DFT results

MoO(N(CH3)2)* → Mo(N(CH3)2)* + O* on Mo(110) by rev-vdW-DF2 (remark: this method missed its lab check; no saddle, as the path falls straight to the products) => energy of the proposed path's top above the adsorbed reactant 0.40 eV
B31 RhSi by PBEsol (remark: not checked against measurements) => squared Drude plasma energy (along a) 1.35 eV², squared Drude plasma energy (along b) 10.2 eV², squared Drude plasma energy (along c) 5.31 eV²
non-crystalline In–Ga–Zn oxide with [In]:[Ga]:[Zn] = 4:2:3, O atom (bonded to 3 In and 1 Zn at 1.95 to 2.34 Å), quenched structure 3, no defects by LAK on r2SCAN geometries (remark: such values missed their lab check; a learned potential made the glass) => quadrupole coupling C_Q of ¹⁷O 2.64 MHz
amorphous Ga2O3 (a-Ga2O3), O atom (bonded to 3 Ga; 3.50 Å from the defect) at interstitial H (charge -1; as a hydroxyl; nearest metals Ga at 2.4 Å, Ga at 2.6 Å, Ga at 2.7 Å, Ga at 2.8 Å and Ga at 2.9 Å) by LAK on r2SCAN geometries (remark: such values missed their lab check; a learned potential made the glass; metals trap two of the electrons, and in HSE06 such forms are almost never as stable as charge +1; includes a lasting rearrangement of the glass) => quadrupole coupling C_Q of ¹⁷O 5.08 MHz
the reaction CHNC(CH3)NC* → CH3CNCH* + CN* on Ir(111) by RPBE//rev-vdW-DF2 (remark: not checked against measurements) => reaction energy (each species adsorbed separately) 1.17 eV
gaseous RuEt(CO)⁻, singlet, anion of: carbonyl(ethyl)ruthenium by PBE0-D3(BJ)//ωB97X-D3(BJ) (remark: a ground state's spin is unsure) => electronic energy of the triplet relative to the singlet 0.02 eV
bixbyite In2O3 (Ia-3), Si on In's site, on the 8a site with 6 O neighbours at a mean 2.18 Å, with the pure elements as reservoirs by r2SCAN with HSE06 band edges (remark: not checked against measurements) => formation energy with Fermi level in mid gap -2.95 eV, most stable charge with Fermi level in mid gap 1 e
TiCl4 adsorbed on amorphous HfO2 with 6.7 F per nm², coverage 0.84 per nm², intact by r2SCAN+rVV10 (remark: not checked against measurements; one small patch, and a learned potential made the glass; the surface is metastable, as it has a lower form; a bond of the surface opens) => adsorption energy (negative if bound) -1.28 eV
amorphous In-Ga-Zn oxide (In:Ga:Zn = 2:1:3), In atom (bonded to 6 O; 3.12 Å from the defect) at interstitial H (charge +1; as a hydroxyl; nearest metals In at 2.3 Å, Zn at 2.5 Å, In at 2.6 Å, Zn at 3.0 Å and In at 3.1 Å) by r2SCAN (remark: such values missed their lab check, which had only other elements; a learned potential made the glass) => quadrupole coupling C_Q of ¹¹⁵In -188 MHz, field-gradient asymmetry η 0.55
β-Si3N4, Fe_{i}, charge 0, spin 1, about S6 symmetry, nucleus: Si with 4 N at 1.73 to 1.74 Å, 4.53 Å from the atom with the most spin, mean of 6 alike by r2SCAN on HSE06 geometries => net spin on the atom (in its Voronoi cell) -0.002 electrons
polar Pca2₁ HfO2 with cation-site fractions of 3.12% La and 3.12% Nb, no applied stress, one SQS realization with cell contents Hf30LaNbO64 by r2SCAN+rVV10 => effective coordination number of La 6.8, mean bond length of La 2.360 Å, effective coordination number of Hf 6.7, mean bond length of Hf 2.132 Å, effective coordination number of Nb 6.4, mean bond length of Nb 2.047 Å
Ge on Sn's site in free-standing monolayer 1T-SnS2 by dielectric-dependent range-separated hybrid r2SCAN (remark: a further charge may be stable) => most stable charge with Fermi level in mid gap 0.00 e, highest stable charge 2 e, lowest stable charge -1 e
bare Ru(0001), reaction Ru(EtCp)2 → C14H17Ru* + H* (by C-H scission; Ru(EtCp)2 = bis(ethylcyclopentadienyl)ruthenium) at a full inhibitor layer of trimethoxy(propyl)silane (bound by Si(nPr)(OMe)3 → SiC6H15O3* + ½ H2; 1.9 per nm²), less one molecule per cell,, 1.57 nm² cell, gas at 10 Pa by transition-state theory on optB88-vdW//r2SCAN+rVV10 (remark: not checked against measurements; assumes that the H is carried off; with estimated vibrations) => log10 of the net rate per site in s⁻¹, ignoring competing reactions (150 °C) 4.2, log10 of the net rate per site in s⁻¹, ignoring competing reactions (250 °C) 4.1, log10 of the net rate per site in s⁻¹, ignoring competing reactions (350 °C) 4.1
wurtzite AlN with Be on 4.17% of the cation sites and O on 4.17% of the anion sites, 0 GPa, one Al46Be2N46O2 quasirandom supercell, spatially uniform +P to −P switching through P6_3/mmc by r2SCAN (remark: not checked against measurements) => switching barrier 236.1 meV per formula unit, energy of the reversed state relative to the start, with the dopants left in place 0.8 meV per formula unit, spontaneous polarization (half the charge switched along c) 134.1 μC/cm²
cadmium-doped InP (F-43m) with a dopant concentration of 3.1×10²⁰ atoms/cm³ (1.56% of the indium replaced), periodically repeated neutral impurity, at the pure host's r2SCAN+rVV10 lattice constants, SOC not included by LAK on r2SCAN geometries (remark: not checked against measurements) => shift of the valence band edge on doping (aligned at the host's cores) 0.058 eV, spectral weight kept by the valence band edge 94 %, share of the valence band edge on Cd 1.9 %, shift of the conduction band edge on doping (aligned at the host's cores) 0.029 eV, spectral weight kept by the conduction band edge 99 %, share of the conduction band edge on Cd 0.3 %
4H-SiC (000-1) surface with the remaining sites H-covered, reaction SiH2(g) → SiH2* (addition to dangling bonds; one Si atom bonds to the bare site) at a bare C atom, co-adsorbed H on an adjacent C, slab supercell with 0.98 nm² surface area per side by HSE06-D3(BJ)//r2SCAN+rVV10 (remark: not checked against measurements; a structure isn't fully relaxed) => reaction energy (from the separated reactants to the product) -3.61 eV
adsorbate-free Co(0001), surface Co atom (bonded to 9 Co, and to 2 C of the adsorbate; 0.1 Å above the adsorbate-free surface's top heavy atom; one of 2 alike) beside reacted thiophene (rearranged), adsorbed at an areal density of 1.19/nm² by r2SCAN ΔSCF on r2SCAN+rVV10 geometries (remark: its lab check passed, but had no case like this; its calibration, in a metal, may not carry over; other products may be lower; about the mean of a spin-split line) => core-level Co 2p3/2 binding energy (from the Fermi level, calibrated to one measured line) 778.41 eV
HfZrO4 (Pc), N on O's site next to W on Hf's site, polar orthorhombic phase, Hf and Zr in alternate (001) planes, charge +1, on the O site with 2 Hf at 2.04 to 2.13 Å and 1 Zr at 2.17 Å by r2SCAN (remark: such values missed their lab check) => initial-state O 1s binding-energy shift from the perfect crystal (one atom 3.1 Å from the defect's centre, the lower in value of 2 sorts there) 0.12 eV, initial-state O 1s binding-energy shift from the perfect crystal (one atom 3.1 Å from the defect's centre, the higher in value of 2 sorts there) 0.18 eV, initial-state O 1s binding-energy shift from the perfect crystal (one atom 3.2 Å from the defect's centre) 0.06 eV, initial-state O 1s binding-energy shift from the perfect crystal (one atom 3.4 Å from the defect's centre) 0.22 eV, initial-state O 1s binding-energy shift from the perfect crystal (one atom 3.5 Å from the defect's centre, the lower in value of 2 sorts there) 0.17 eV, initial-state O 1s binding-energy shift from the perfect crystal (one atom 3.5 Å from the defect's centre, the higher in value of 2 sorts there) 0.23 eV
wurtzite AlN with Gd on 16.7% of the cation sites, (0001) film at +3% biaxial strain, one quasi-random Al40Gd8N48 cell by LDA (remark: the same calculation in r2SCAN+rVV10 missed its lab check) => optical permittivity perpendicular to c 5.26, optical permittivity along c 5.39
otherwise H-terminated Si(001)-(2×1), reaction SnH3* + H* → SnH2* + H2(g) (elimination from an adsorbed fragment; the group's H leaves with the other site's H) at the two atoms of one dimer (Ge-SnH3 and Ge-H), 2.36 nm² supercell by HSE06-D3(BJ)//r2SCAN+rVV10 with a CCSD(T) cluster correction (remark: not checked against measurements; the path's product lies well above the lowest) => reaction energy (to the separated products) 1.86 eV, reaction energy (to the adsorbed products, before desorption) 1.76 eV, desorption energy of the gaseous product 0.10 eV
N_O in amorphous In-Ga-Zn-O (In:Ga:Zn = 1:1:4) by HSE06 (remark: a learned potential made the glass; not checked against measurements, and a related check on crystals missed; a single hole may be bound too weakly) => standard deviation over sites of the transition level (+1/0) 0.38 eV, standard deviation over sites of the transition level (0/-1) 0.33 eV, standard deviation over sites of the transition level above valence band (+1/0) 0.36 eV, standard deviation over sites of the transition level above valence band (0/-1) 0.33 eV
bare W(110), reaction WCl5 → WCl4* + Cl* at a full inhibitor layer of bis(dimethylamino)dimethylsilane (bound by SiMe2(NMe2)2 → SiC4H12N* + C2H6N*; 1.3 per nm²), 1.48 nm² cell by r2SCAN+rVV10 => Bader charge of the reacting Cl atom at the transition state -0.62 e
gaseous TiI(NMe2)3 by PBE0-D3(BJ) => dipole moment 4.21 D, HOMO energy -6.49 eV, calculated HOMO-LUMO gap 5.51 eV, zero-point energy 647.0 kJ/mol, standard entropy at 298 K 555 J/(mol K), harmonic wavenumber of the strongest infrared band 2986 cm-1
the reaction Rh(CH2CHCH2)3* → Rh(CH2CHCH2)2* + CH2CHCH2* on Rh(111) precovered with 5.1 H per nm², 1.57 nm² cell by harmonic transition-state theory on optB88-vdW//rev-vdW-DF2 (remark: the same calculation in rev-vdW-DF2 missed its lab check on clean surfaces' barriers; only an estimate, as no saddle converged; may be too fast, as any rise to the separated fragments isn't counted) => log10 of the forward rate constant in s⁻¹ (200 °C) 10.4, log10 of the forward rate constant in s⁻¹ (300 °C) 10.9, log10 of the forward rate constant in s⁻¹ (400 °C) 11.3